DFT results

Cu3NbSeTe3 (R3m, #160) by vdW-DF3-opt2 -> hole mass (harmonic mean over directions) 0.358 m_e
Cu7Sn3 intermetallic (C2/m, #12), lattice fixed to that of Ni7Sn3 by GGA-PBEsol -> mean distance to the nearest neighbour 2.557 Å, mean distance from the Cu site to its 12 nearest neighbours 2.639 Å
In3AlN2As2 (Cm, #8) by r2SCAN meta-GGA -> volume 19.7 Å³ per atom
MgGa2GeN4 (Pmm2, #25) by GGA-PBEsol (remark: doubtful) -> hole mass (harmonic mean over directions) 1.228 m_e
C24H20O4 (P21/c), at 4 GPa by r2SCAN+D3(BJ) -> longest distance from O to its first shell of neighbours 1.433 Å, change in volume -16.05 %
Cd2Zn2Se3Te (P3m1, #156) by r2SCAN meta-GGA -> formation energy -0.68 eV per atom
HfAuSiAs (P4/nmm, #129) by GGA-PBEsol -> density of states within about 0.2 eV of the Fermi level 0.207 states/eV per atom
In2AlAs2Sb (P-3m1, #164), -1.5% biaxial strain parallel to (0001) by r2SCAN meta-GGA -> lattice constant a 3.885 Å, lattice constant c 10.40 Å, density 6.454 g/cm³, mean distance to the nearest neighbour 2.775 Å, shortest distance from Al to its first shell of neighbours 2.659 Å, longest distance from Al to its first shell of neighbours 2.659 Å
TiPt3Ag2 intermetallic (Cmmm, #65) by HSE06 hybrid DFT -> lowest optical phonon at the zone centre (negative if imaginary) 77.83 cm⁻¹
C17H10FN3O2 (P-1, #2), P = 1.5 GPa by HSE06+D3(BJ) -> theoretical smallest direct gap 3.126 eV
niobium manganese chromium boride Nb4MnCrB4 (P4/m, #83) by GGA-PBEsol -> density of states within about 0.2 eV of the Fermi level 0.451 states/eV per atom, shear modulus (Hill average) 197.5 GPa, Young's modulus (Hill average) 479.9 GPa, elastic constant C11 522.5 GPa, elastic constant C12 142.6 GPa, elastic constant C13 175.8 GPa
Ti10Zn8AlGa intermetallic (I4/mmm, #139) by r2SCAN meta-GGA -> density of states within about 0.4 eV of the Fermi level 0.898 states/eV per atom